Calculations on Ge2Si3C3Sn2 (R3m) (-2% biaxial strain in the (0001) plane) with PET-OMat-S (machine-learned potential) yield an energy relative to the unstrained cell of 9.002 meV/atom and a mean in-plane stress, positive in tension of -4.259 GPa.

Calculations on perovskite-type rubidium niobate (#38) (under biaxial strain of +2% in the (001) plane) with GGA-PBEsol yield an energy relative to the unstrained cell of 9.887 meV/atom and a mean in-plane stress, positive in tension of 5.940 GPa.